DFT results

zinc-blende SiC, complex formed by boron replacing carbon and boron replacing carbon, 3C polytype, charge +1, spin 1/2, about Cs symmetry, nucleus: Si with 3 C at 1.88 to 1.89 Å and 1 B at 1.94 Å, 1.94 Å from the atom with the most spin, mean of 2 alike by r²SCAN on HSE06 geometries (remark: probably depends on the cell's size; the isotropic part lacks core polarization) => ²⁹Si isotropic hf coupling (Axx + Ayy + Azz)/3 9.17 MHz, A_dip(²⁹Si) (A∥ = A_iso + 2A_dip) -0.38 MHz
Si, complex formed by substitutional platinum and lithium at an interstitial site, charge -1, spin 1, about Cs symmetry, nucleus: Si with 1 Pt at 2.33 Å, 3 Si at 2.34 to 2.35 Å and 1 Li at 2.63 Å, 2.33 Å from the atom with the most spin by r²SCAN on HSE06 geometries (remark: the ground state is unsure; sensitive to the k-mesh; rough, as it's sensitive to the k-mesh; the isotropic part lacks core polarization) => ²⁹Si isotropic hf coupling (Axx + Ayy + Azz)/3 -4.26 MHz, A_dip(²⁹Si) (A∥ = A_iso + 2A_dip) -5.35 MHz